Computed values

the reaction (EtCp)* → cyclo[C(CHCH3)CHCHCHCH]* + H* on Si-terminated IrSi(011) (axes b < a < c) by rev-vdW-DF2 (remark: not checked against measurements) => ΔE_rxn (species adsorbed separately) -0.13 eV
diamond(111), with one H on each top C atom, surface C atom (bonded to 4 C; 0.5 Å below the surface's top heavy atom; one of 16 alike) by r2SCAN on r2SCAN+rVV10 geometries => initial-state Bader charge of C (no core hole) 0.03 e, C Bader charge (core-hole state, incl. hole charge) -1.01 e
gas-phase dissociative ionization e⁻ + LaCl2(NEtMe) → LaCl2⁺ + NEtMe + 2 e⁻ by B2GP-PLYP-D3(BJ)//ωB97X-D3(BJ) (remark: not checked against measurements) => thermodynamic threshold energy at 0 K 9.75 eV
ruthenium aluminide (RuAl) (space group Pm-3m), suspended (100)-oriented film, 0.75 nm in thickness,, 5 atomic layers thick, Al-terminated top and bottom, top side covered with 5.6 ordered O adatoms per nm² by PBEsol on rescaled r2SCAN geometries (remark: this method missed its lab check on elements' work functions) => average work function of the top and bottom surfaces 3.93 eV